DFT results

compound  case  method  height of Mo above the clean surface's top atoms [Å]  displacement of Mo from the lattice site [Å]  distance from Mo to the nearest Ni [Å]  distance from Mo to the nearest Si [Å]  Bader charge of Mo [e]  largest displacement of a host atom [Å]
NiSi(010) slab with one Mo atom substituted at the Si site 5.0 Å below its Ni/Si-terminated surface  indices refer to a cell with b < a < c  rev-vdW-DF2  -4.75  0.41  2.39  2.57  0.64  0.50